Simulation summary

O vacancy holding two H in amorphous In-Zn oxide (In:Zn = 2:1), avg. over sites
functional: HSE06 + transition-state theory with r2SCAN prefactors
remark: a learned potential made the glass; not checked against measurements; in r2SCAN it would probably ionise first at some sites
order of magnitude (log10) of the per-second rate of the lowest-barrier H hop among the metals at 100 °C, charge state 0: 1.0
order of magnitude (log10) of the per-second rate of the lowest-barrier H hop among the metals at 250 °C, charge state 0: 4.4
order of magnitude (log10) of the per-second rate of the lowest-barrier H hop among the metals at 400 °C, charge state 0: 6.4

anatase TiO2 (space group I41/amd), Fe on Ti's site, charge 0, spin 2, about D2d symmetry, nucleus: O with 3 Ti at 1.93 to 1.98 Å, 3.85 Å from the atom with the most spin, mean of 8 alike
functional: r2SCAN on HSE06 geometries
nuclear quadrupole coupling constant of ¹⁷O: -1.05 MHz
net unpaired spin inside the atomic Voronoi polyhedron: 0.003 electrons

MoCl(a) → Mo(a) + Cl(a) dissociation step on the Mo(321) facet
functional: harmonic transition-state theory on optB88-vdW//rev-vdW-DF2
remark: the same calculation in rev-vdW-DF2 missed its lab check on barriers
log10 of the rate constant of the forward reaction in s⁻¹ at 200 °C: 10.5
log10 of the rate constant of the forward reaction in s⁻¹ at 300 °C: 10.9
log10 of the rate constant of the forward reaction in s⁻¹ at 400 °C: 11.2
log10(k_rev/s⁻¹) at 300 °C, per site at unit coverages: 9.8

a-InGaZnO4 (6.9 OH/nm²), C atom (bonded to 2 O, and to O of the surface) of intact adsorbed CO2, surface concentration Γ = 0.86 nm⁻²
functional: r2SCAN ΔSCF on r2SCAN+rVV10 geometries
remark: not checked against measurements; one small patch, and a learned potential made the glass; the surface is metastable, as it has a lower form; at best metastable, as a reacted form is lower; a bond of the surface opens
C 1s CLS relative to C coordinated to 2 O in an isolated CO2 molecule: -3.40 eV
C 1s CLS in the initial-state approximation, relative to C bonded to 2 O in an isolated CO2 molecule: -0.78 eV
final-state relaxation contribution to the C 1s chemical shift from carbon bonded to 2 oxygen atoms in the free CO2 molecule: -2.62 eV

gas-phase reaction Bi(OiPr)3 + H2O → Bi(OH)(OiPr)2 + iPrOH
functional: ωB97M-V//PBE0-D3(BJ)
remark: not checked against measurements; the barrier from the reactants' complex may be much higher
H_TS − ΣH(separated reactants) at 298 K, one step: 18.1 kJ mol⁻¹
ΔG‡ (298 K, 1 bar), one step, relative to separated reactants: 63 kJ mol⁻¹
ΔG‡ (500 K, 1 bar), one step, relative to separated reactants: 94 kJ mol⁻¹
ΔG‡ (700 K, 1 bar), one step, relative to separated reactants: 124 kJ mol⁻¹

alpha-Ga2O3 (space group R-3c), Al interstitial (Al_i)
functional: DD-RSH-CAM
d_NN(Al–O) at q = +3: 1.88 Å

amorphous SiO2 with 4.1 F per nm², O atom (in C4H8O; bonded to C, and to Si of the surface) of reacted butanal (inserted into a surface Si-O bond), coverage 0.69 per nm²
functional: r2SCAN on r2SCAN+rVV10 geometries
remark: one small patch, and a learned potential made the glass; the surface is metastable, as it has a lower form; other products may be lower
Q_Bader of O (ground state): -1.40 e
Q_Bader of O (final state, incl. core-hole charge): -0.79 e
ΔN_Bader of the adsorbate (core-hole state minus ground state, overestimates charge transfer): 0.26

vapor-phase elimination of atomic Cl from OsCl4 to give OsCl3
functional: ωB97M-V//ωB97X-D3(BJ)
remark: not checked against measurements; a ground state's spin is unsure
dissociation energy at 0 K: 2.69 eV

individual Mo atom on the (211) surface of W
functional: transition-state theory on r2SCAN+rVV10 with PBEsol's prefactor
remark: this method missed its lab check on barriers; the program warned about an electronic state; the slab's magnetism may be an artefact; the prefactor is assumed, and may be tenfold off
k_ex per path, adatom ↔ surface atom (T = 25 °C): 1.3e-21 s⁻¹
k_ex per path, adatom ↔ surface atom (T = 100 °C): 6.6e-15 s⁻¹
k_ex per path, adatom ↔ surface atom (T = 250 °C): 2.9e-07 s⁻¹
k_ex per path, adatom ↔ surface atom (T = 400 °C): 0.0049 s⁻¹

wz-AlN with In on 8.33% of all cation sites, ordered into alternate cation layers along c, Al44In4N48 supercell, zero stress
functional: HSE06 on r2SCAN+rVV10 geometries
remark: this method missed its lab check
computed bandgap energy (counting any defect levels): 4.73 eV

a-HfO2 (6.7 OH/nm²), reaction O-H* + Hf(MeCp)2Me2 → O-Hf(MeCp)2Me* + CH4 (Hf(MeCp)2Me2 = dimethylbis(methylcyclopentadienyl)hafnium) at a full inhibitor layer of butanethiol (bound by BuSH + OH* → C4H9S* + H2O; 3.3 per nm²), in-plane cell area 1.19 nm², pressure of the gas 10 Pa
functional: transition-state theory on rev-vdW-DF2//r2SCAN+rVV10
remark: not checked against measurements; a surface atom is drawn up, over an unknown barrier; an unconfirmed saddle; one patch of a glass that a learned potential made; with estimated vibrations
common logarithm of the forward reaction rate coefficient (per second, from the adsorbed state) at 250 °C: -8.8

substitutional Cl on Si sites at the (114)[1-10] symmetric tilt grain boundary of C11b-MoSi2, X_Si substitutional at the GB, distance to GB plane 0.3 Å, one X atom per 0.81 nm²
functional: r2SCAN
remark: not checked against measurements; the solute relaxes over 1 Å off that site
energy of the segregated solute minus that of the solute on a substitutional site in bulk MoSi2: -1.36 eV

initially bare Si0.5Ge0.5(100), with buckled dimers (p(2×2)), after adsorbing 1.6 HCl per nm², simulation cell with a 1.23 nm² cross-section parallel to the surface
functional: r2SCAN+rVV10
remark: from a provisional projection; one random arrangement of the alloy
mean ICOHP for Cl-Si pairs where the added Cl binds to 1 Si: -6.87 eV
average covalent bond order ICOBI between Cl and Si for newly added Cl bonded to 1 Si: 0.87

gas-phase dissociative electron attachment e⁻ + CuCl(CNMe) → CuCl⁻ + CNMe, CNMe: methyl isocyanide
functional: CCSD(T)//ωB97X-D3(BJ)
remark: not checked against measurements
thermodynamic energy threshold E_thr at 0 K: 1.11 eV

interstitial O in a stack of monoclinic HfO2(010) between TiN(001) electrodes with 3.7 more O per nm², 1.7 Å from the electrode's outer plane at interface 1, 9.4×10¹³ per cm²
functional: r2SCAN
remark: one site in one model
number of electrons the electrode gains from the defect, from Bader analysis: -1.01
shortest bond length of the O atom, to Ti: 1.94 Å
Bader partial charge of O: -1.19 e

layered hexagonal (held flat) AlN with Ca on 12.5% of the cation sites and Ti on 12.5% of the cation sites, stress-free, one quasi-random Al36Ca6Ti6N48 cell
functional: r2SCAN+rVV10
mean Bader charge on Al atoms: 2.51 e
mean Bader charge on Ti atoms: 2.06 e
mean Bader charge on Ca atoms: 1.39 e
mean Bader charge on N atoms: -2.31 e